Calculated properties

| Crystal | Symmetry | Case | Functional | Remark | Result |
|---|---|---|---|---|---|
| Ga5Al3Sb8 | Amm2 | - | DFT (PBEsol) | - | theoretical largest eigenvalue gap in the neighborhood of the Fermi level 0.477 eV; theoretical HOMO-LUMO gap 0.477 eV |
| Mg1 N4 Nb2 Sc1 | P2/m | C_N center (next to 2 Mg, 3 Nb and 1 Sc), 1 of 16 replaced | r2SCAN+D3(BJ) | doubtful: the cell isn't fully relaxed | substitutional energy 1.69 eV |
| Al2 C3 Nb2 Ti3 | R3m | neutral v_C center (site 2 of 3), 40 atoms per supercell, pure elements as reference | DFT (PBEsol) | - | formation energy 2.45 eV |
| Fe1 Mn1 Si2 Y1 | I-4m2 | (100)-oriented surface, thickness t = 5.8 Å | HSE06 hybrid DFT | doubtful | E_vac − EF 3.93 eV |
| Co2Ge | P4/nmm | (001) surface, 5.8 Å film | DFT (PBEsol) | - | total magnetic moment per atom 0.69 μB/atom |
| C1 Nb2 Ti1 | P6_3/mmc | - | PBEsol+DMFT | - | maximum dynamically screened moment of a d shell in the paramagnetic state 0.307 μB; largest unscreened (instantaneous) d-shell local moment 1.698 μB; QP mass enhancement 1.182 |
| N1 Th1 | - | (001)-oriented slab, about 13 Å thick, with scandium in place of the outermost thorium | HISS | - | E_vac − EF 2.24 eV |
| AgNi2GaF8 | Cmmm | (010) surface, 10.1 Å film | HISS | doubtful: it includes the strain energy of another functional's geometry | specific surface energy 0.30 J m-2 |